orthorhombic ruthenium monophosphide (RuP) (space group Pnma, no. 62); r2SCAN meta-GGA; atomic volume 13.5 Å^3/atom
monoclinic KI₃Cl₂ (space group P2/c, no. 13); r2SCAN+rVV10; atomic volume 35.1 Å^3/atom
monoclinic Rb₃GaO₃ (space group C2/m, no. 12); HSE06 hybrid DFT; atomic volume 20.3 Å^3/atom
orthorhombic Tl₂AsF₅ (space group Fmm2, no. 42); vdW-DF-cx; atomic volume 19.5 Å^3/atom
orthorhombic BaCo₂Ge₂O₇ (space group Pnma, no. 62); r2SCAN meta-GGA; atomic volume 14.2 Å^3/atom
cubic Hg₄SbTe₃ (space group P4̄3m, no. 215); r2SCAN+rVV10; atomic volume 34.3 Å^3/atom
LiMgIrAl (space group F-43m); r2SCAN meta-GGA; atomic volume 14.4 Å^3/atom
cubic AuGaAl (space group F4̄3m, no. 216); r2SCAN meta-GGA; atomic volume 18.3 Å^3/atom